{"formula": "tetragonal La2Ni4GeP3", "sg": "P-4m2", "case": "Si_Ge, 1-in-4 replacement", "xc": "MS1", "substitution energy [eV]": 0.00}
{"formula": "skippenite (Bi2Se2Te)", "sg": "R-3m", "case": "Si substituting for Te, 1 in 7", "xc": "PET-OMAD-S (machine-learned potential)", "remark": "doubtful: it includes the strain energy of another functional's geometry", "substitution energy [eV]": 2.42}
{"formula": "YAlO3", "sg": "Pnma", "case": "Fe substituting for Al, 1 in 8", "xc": "DFT-PBEsol", "remark": "doubtful: two programs disagree under PBEsol", "substitution energy [eV]": 5.14}
{"formula": "Hf3NbC4", "sg": "Cmmm", "case": "Si substituting for C (next to 4 Hf and 2 Nb), 1 in 16", "xc": "MS0", "remark": "doubtful: it includes the strain energy of another functional's geometry", "substitution energy [eV]": 3.29}